First-principles data

With DFT-r2SCAN, we obtain for the HfTiSi(100) surface (space group P4/nmm, No. 129) (11.2 Å thick film) an electron work function of 3.95 eV.

Calculations on the (11-20) surface of LaAgPb (space group P63mc) (4.9 Å film) with DFT (LDA) yield an electron affinity χ of 4.09 eV.